Simulation summary

compound, case, method, remark, result
the reaction Rh(CH2CHCH2)(CO)2* + O* → Rh(CO)2* + CH2CH(CH2)O* on Rh(211), -, r2SCAN+rVV10//rev-vdW-DF2, this method puts whole depositions too far uphill; the slab's lower magnetic state isn't used, "surface reaction energy ΔE, each adsorbate in its own cell 1.00 eV"
O(2×1)/Mo(110) with threefold-hollow adsorption at θ_O = 0.5, "Mo atom (in F4Mo; bonded to 4 F, and to 2 O of the surface) of reacted MoF6 (split into F4Mo (on Mo and O) and 2 × F (on Mo)), coverage 0.89 per nm²", r2SCAN ΔSCF on r2SCAN+rVV10 geometries, not checked against measurements; other products may be lower; less sure for a transition metal in a compound, "Mo 3d5/2 chemical shift from molybdenum bonded to 6 F in the free MoF6 molecule, vacuum-referenced by adding the adsorbate-free surface's work function -7.95 eV; initial-state Mo 3d5/2 CLS vs Mo bonded to 6 F in MoF6(g), after adding Φ of the adsorbate-free surface -3.25 eV; Mo 3d5/2 binding-energy shift due to final-state effects, relative to molybdenum bonded to 6 fluorine atoms in gaseous MoF6, after adding the work function of the surface without adsorbates -4.70 eV"